{"formula": "monoclinic Fe2 N1 P2 Sr2", "sg": "No. 12", "xc": "r2SCAN", "shear modulus G [GPa]": 45.9, "Young's modulus [GPa]": 113, "Poisson coefficient": 0.23, "ρ [g cm⁻³]": 4.67, "bulk modulus [GPa]": 68.3, "Ranganathan–Ostoja-Starzewski anisotropy index": 0.47}
{"formula": "cubic Fe4 Hf1 Sc1", "sg": "No. 216", "xc": "r2SCAN", "shear modulus G [GPa]": 85.1, "Young's modulus [GPa]": 212, "Poisson coefficient": 0.24, "ρ [g cm⁻³]": 8.54, "bulk modulus [GPa]": 138, "Ranganathan–Ostoja-Starzewski anisotropy index": 0.12}